GGA-PBEsol gives the point defect C_Ge (q = 0) (site 5 of 6) in triclinic Sn2Si5CGe6 (P1, No. 1) (28 atoms per supercell, pure elements as reference) a defect formation energy of 1.82 eV. r²SCAN predicts that the point defect v_Ti (q = 0) in tetragonal Ti2FeIr2CuAl2 (P-4m2, No. 115) (32 atoms per supercell, pure elements as reference) has a defect formation energy of 3.20 eV. HSE06+D3(BJ) gives the point defect v_Se (q = 0) (site 1 of 5) in trigonal Ga7AlSe5S3 (P3m1, No. 156) (48 atoms per supercell, pure elements as reference) (remark: doubtful: it includes the strain energy of another functional's geometry) a defect formation energy of 3.77 eV. r²SCAN gives the point defect Sc_Hf (q = 0) in orthorhombic Sc3HfCo4 (Pmmm, No. 47) (32 atoms per supercell, pure elements as reference) a defect formation energy of 0.36 eV. BEEF-vdW predicts that the point defect v_B (q = 0) (next to 4 P) in monoclinic AlB2P2As (P2_1, No. 4) (48 atoms per supercell, pure elements as reference) (remark: doubtful: it includes the strain energy of another functional's geometry) has a defect formation energy of 2.01 eV. SCAN predicts that the point defect v_Au (q = 0) in monoclinic sodium aurate (NaAuO2) (P2_1/m, No. 11) (32 atoms per supercell, pure elements as reference) (remark: doubtful: it includes the strain energy of another functional's geometry) has a defect formation energy of 3.70 eV. r²SCAN gives the point defect Mo_Te (q = 0) in orthorhombic TaMoS3Te (Imm2, No. 44) (24 atoms per supercell, pure elements as reference) (remark: doubtful: it includes the strain energy of another functional's geometry) a defect formation energy of 2.35 eV. r2SCAN+rVV10 gives the point defect O_i (q = 0) in orthorhombic Mg2YAg (Cmcm, No. 63) (32 atoms per supercell, pure elements as reference) a defect formation energy of -5.17 eV.